First-principles data

Formula	Case	Method	Remark	Quadrupole coupling C_Q of ¹⁷O [MHz]	Field-gradient asymmetry η
amorphous InGaZnO$_4$ generated with a cooling rate of 3 K/ps	O atom (bonded to 1 In and 2 Ga; 2.76 Å from the defect) at an O vacancy holding one H (charge -1; as H on metal; the missing O was bonded to 3 In; nearest metals In at 1.6 Å, In at 2.1 Å, In at 2.2 Å, Ga at 2.9 Å and Ga at 3.5 Å)	r2SCAN	such values missed their lab check; a learned potential made the glass; metals trap two of the electrons, and in HSE06 such forms are almost never as stable as charge +1	4.84	0.44